Calculated properties

When NaGaCl4 (I-4) is calculated with DFT-r2SCAN, the optical permittivity ε<sub>opt</sub> is 2.48.
We ran DFT-r2SCAN on ferroelectric LiTaO3 (R3c) and found that its optical permittivity ε<sub>opt</sub> is 4.63, its lowest zone-center optical phonon frequency is 145 cm^-1, its wavenumber of the highest vibrational mode at the Brillouin zone center with TO–LO splitting is 917 cm^-1 and its average polar-mode frequency ⟨ω⟩ is 184 cm^-1. Experimentally, it has an electronic permittivity of 4.75 (single crystal, at 500 nm, along c, square of index near 500 nm, not long-wavelength limit).
When SiP<sub>2</sub>O<sub>7</sub> (P6<sub>3</sub>/m, hexagonal) is calculated with DFT-r2SCAN, the optical permittivity ε<sub>opt</sub> is 2.51, the lowest optical phonon frequency is 96 cm^-1, the wavenumber of the highest vibrational mode at the Brillouin zone center with TO–LO splitting is 1292 cm^-1 and the inverse effective dielectric constant (1/ε<sub>∞</sub> − 1/ε_0) is 0.226.
When NaAsTe<sub>2</sub> (R-3m, rhombohedral) is calculated with DFT-r2SCAN, the optical permittivity ε<sub>opt</sub> is 16.73, the lowest zone-center optical phonon frequency is 61 cm^-1 and the wavenumber of the highest vibrational mode at the Brillouin zone center with TO–LO splitting is 193 cm^-1.
When Fr<sub>2</sub>GeF<sub>6</sub> (Fm-3m, cubic) is calculated with DFT-HSE06, the optical permittivity ε<sub>opt</sub> is 1.99, the lowest zone-center optical phonon frequency is 43 cm^-1 and the wavenumber of the highest vibrational mode at the Brillouin zone center with TO–LO splitting is 615 cm^-1.
When LiBF<sub>4</sub> (Cmcm, orthorhombic) is calculated with DFT-r2SCAN, the optical permittivity ε<sub>opt</sub> is 1.86.
When Rb2PtS2 (Immm) is calculated with DFT-r2SCAN, the optical permittivity ε<sub>opt</sub> is 4.98.
When Na3TeF (Pm-3m) is calculated with DFT-r2SCAN, the optical permittivity ε<sub>opt</sub> is 3.70, the lowest optical phonon frequency is 113 cm^-1, the wavenumber of the highest vibrational mode at the Brillouin zone center with TO–LO splitting is 293 cm^-1 and the frequency ω for in-phase motion of sodium and its periodic copies is 168 cm^-1.
When Li<sub>2</sub>ThN<sub>2</sub> (P-3m1, trigonal) is calculated with DFT-r2SCAN, the optical permittivity ε<sub>opt</sub> is 6.21, the lowest zone-center optical phonon frequency is 217 cm^-1, the wavenumber of the highest vibrational mode at the Brillouin zone center with TO–LO splitting is 669 cm^-1, the ω<sub>min</sub> of the polar optical modes is 217 cm^-1 and the static birefringence is 2.07.
We ran DFT-r2SCAN on LaB<sub>2</sub>N<sub>3</sub> (Cm, monoclinic) and found that its optical permittivity ε<sub>opt</sub> is 5.53, its lowest zone-center optical phonon frequency is 196 cm^-1 and its wavenumber of the highest vibrational mode at the Brillouin zone center with TO–LO splitting is 1343 cm^-1.
When B2Se4Zn (I-4) is calculated with DFT-r2SCAN, the optical permittivity ε<sub>opt</sub> is 7.18, the lowest zone-center optical phonon frequency is 105 cm^-1, the wavenumber of the highest vibrational mode at the Brillouin zone center with TO–LO splitting is 616 cm^-1 and the inverse effective dielectric constant (1/ε<sub>∞</sub> − 1/ε_0) is 0.0283.
We ran DFT-r2SCAN on KAuSe (Cmme, orthorhombic) and found that its optical permittivity ε<sub>opt</sub> is 4.55.